[r²SCAN+rVV10+SOC] HfTa3P4 in Pm-3m: formation energy = -0.7 eV atom⁻¹